| formula | space group | method | m$_{e}$* [m_0] |
|---|---|---|---|
| Cs$_{2}$Li$_{2}$Se$_{4}$Zr | C222, no. 21 | DFT-PBEsol | 1.00 |